Calculated properties

Ni3Rh (100) [I4/mmm, tetragonal], thickness t = 5.3 Å / HSEsol (remark: doubtful: the cells may be in different spin or electronic states, so their differences needn't come from the stated change) / magnetization M 0.97 μB/atom
Fe2Te [P-3m1, trigonal], freestanding sheet, 2L / LDA / magnetization M 0.89 μB/atom
zircon-type thulium vanadate (110), thickness t = 5.0 Å / HSE06 / magnetization M 0.33 μB/atom
GaEr3O [Pm-3m, cubic] / HSE06 / magnetization M 1.84 μB/atom